Calculated properties

formula; system; method; remark; electric quadrupole coupling constant C_Q of the O-17 nucleus [MHz]
a-InGaZnO4 at a low density of 5.53 g/cm³; "O atom (bonded to 1 In, 1 Ga and 1 Zn; 3.45 Å from the defect) at interstitial H (charge -1; as a hydroxyl; nearest metals In at 2.5 Å, Ga at 2.5 Å, Ga at 2.6 Å, Zn at 2.6 Å and In at 3.1 Å)"; LAK on r2SCAN geometries; "such values missed their lab check; a learned potential made the glass; metals trap two of the electrons, and in HSE06 such forms are almost never as stable as charge +1; includes a lasting rearrangement of the glass"; 3.93